Calculated properties

r²SCAN+U gives orthorhombic MnLi2GeO4 in Pmn21 a shear modulus of 41 GPa and a Young's modulus of 106 GPa.

r2SCAN gives VNiGe in Pnma a shear modulus of 86 GPa and a Young's modulus of 218 GPa.